First-principles data

Si(001)-2×1 surface without adsorbates, band of the Ge-H stretch of GeH bonded to Ge and two Si (one mode per cell) at the reacting site after the step SiHCl3(g) → SiCl3* + H* (at the two atoms of one dimer (bare Ge and bare Ge)), in-plane cell area of 2.4 nm² / DFT-PBEsol (remark: not checked against measurements; the product may have lower forms) / infrared intensity per cell for polarization perpendicular to the surface: 12 km/mol
alpha-Al2O3, pair made of a C substitutional on Al and a C substitutional on O, charge 0, spin 1/2, about C1 symmetry, nucleus: O with 1 C at 1.37 Å and 3 Al at 2.00 to 2.16 Å, 2.36 Å from the atom with the most spin / DFT-HSE06 / integrated p spin density inside the atomic PAW sphere: 0.024 electrons
cubic ZnS, S-on-Zn antisite, net magnetization 1 μB (q = +1), 0 μB (q = 0) / DFT-HSE06 / (+1/0) CTL above the VBM: 0.69 eV / (+1/0) CTL below the CBM: 2.69 eV
clean Mo(110), ordered monolayer of the phosphonic acid C7H9O3P (R-PO(OH)2 → RPO3H* + ½ H2, R = benzyl), grafting density 4.09 molecules/nm², 2 per simulation cell / rev-vdW-DF2 (remark: this kind of calculation missed its lab check; such changes were mostly too negative) / work function shift relative to the uncoated surface: -1.80 eV
hydroxylated m-HfO2(-111) slab with 2.3 singly coordinated and 2.3 bridge-bonded OH groups per nm² of surface, Zn atom (bonded to 2 O of the surface) of the adsorbed product of the step O-H* + O-ZnEt* → (O)2Zn* + C2H6 (earlier: ZnEt2 binds at O-H and loses Et as C2H6), coverage = 0.76/nm2 / HSE06 ΔSCF on r²SCAN+rVV10 geometries (remark: not checked against measurements; the product may have lower forms) / ΔBE of Zn 2p3/2 vs. 2-fold C-coordinated Zn in gas-phase Zn(C2H5)2: -0.31 eV
gas-phase ligand-exchange intermediate (reactants Hf(CH3)Cl3 + Al(CH3)3, products Hf(CH3)2Cl2 + Al(CH3)2Cl), spin multiplicity 1, containing both the breaking and the forming bonds / PBE0-D3(BJ)//ωB97X-D3(BJ) (remark: not checked against measurements) / enthalpy at 298 K with respect to the infinitely separated reactants: -62.1 kJ mol⁻¹
4H-SiC in P6_3mc, hexagonal, pair made of a Mg substitutional on Si and an O substitutional on C, minimum-energy configuration at every charge state / DFT-HSE06 (remark: not checked against measurements) / formation enthalpy change ΔHf of the defect (q = -1, EF = E_VBM) at -1.5% hydrostatic volumetric strain: 155 meV / formation enthalpy change ΔHf of the defect (q = -1, EF = E_VBM) at +1.5% hydrostatic volumetric strain: -160 meV / strain-induced shift in formation energy under -2% in-plane biaxial strain on (001), q = -1, EF = E_VBM: 179 meV / strain-induced shift in formation energy under +2% in-plane biaxial strain on (001), q = -1, EF = E_VBM: -396 meV / ΔE_form (-1% strain, uniaxial stress ∥ [100], q = -1, EF at VBM, most stable orientation): -37 meV / ΔE_form (+1% strain, uniaxial stress ∥ [100], q = -1, EF at VBM, most stable orientation): -107 meV
amorphous In-Ga-Zn oxide (In:Ga:Zn = 4:1:1), 15 O atoms (those within 4 Å of the defect) at an O vacancy with one H 2.5 Å away (charge -1; as H on metal; the missing O was bonded to 4 In; the metals nearest to the vacant site are In at 1.9 Å, In at 2.0 Å, In at 2.0 Å, In at 2.4 Å and In at 3.7 Å) / DFT-r2SCAN (remark: not checked against measurements; a learned potential made the glass; the structure isn't a minimum in HSE06; it may ionize in a larger cell; metals trap two of the electrons, and in HSE06 such forms are almost never as stable as charge +1; includes a lasting rearrangement of the glass; without the cell's charged background, about 0.2 eV higher per unit of positive charge) / average initial-state O 1s core-level binding energy shift relative to the same atoms in the defect-free structure: -0.02 eV
La-doped polar orthorhombic HfO2 (Pca2₁) with La on 6.25% of cation sites and charge-compensating vacancies on 1.56% of O sites, Hf30La2O63 SQS supercell, one configuration, matched to the polar phase's (001) plane at -2% biaxial strain, own lowest-energy orientation / HSE06 on r²SCAN+rVV10 geometries (remark: not checked against measurements) / energy relative to the polar orthorhombic Pca2_1 film: -33.1 meV per formula unit
densified non-crystalline SiO2, reaction Si-O + NH3 → Si-NH2 + H-O of one molecule with one Si-O bond, breaking one 1.65 Å bond, chosen for its low saddle-point energy, between an attacked Si with 4 O ligands and a leaving O linking 2 Si at an angle of 123° / transition-state theory on r²SCAN+rVV10 (remark: not checked against measurements; the glass is a bond-switching model; may be several orders of magnitude too high; no tunnelling or back reaction) / log10 of the first-order rate constant in s⁻¹ at 25 °C for a molecule adjacent to the bond: 0.0 / log₁₀ k_eff (effective rate per bond in s⁻¹, equilibrium with 1 bar gas, 25 °C): -0.2
HfZrO4 in Pc, monoclinic, Sc substitutional on Hf, net magnetization 1 μB (q = 0), 0 μB (q = -1) / DFT-r2SCAN (remark: the same atoms are lower as another defect; the host also self-traps holes; such energies were too low in their lab check) / vertical photoionisation energy for hole release from charge state 0: 1.04 eV
(Li, P)-codoped w-AlN with Li on 8.33% and P on 8.33% of cation sites, unstressed, one Al40Li4P4N48 SQS, uniform polarity inversion across the flat-layer hexagonal state / DFT-PBEsol (remark: not checked against measurements) / barrier height for polarization switching: 127.6 meV per formula unit / ΔE between final and initial polarization states, E_final − E_initial, with dopants kept on their original sites: 10.3 meV per formula unit / switched charge density along c divided by two (Ps): 133.5 μC/cm²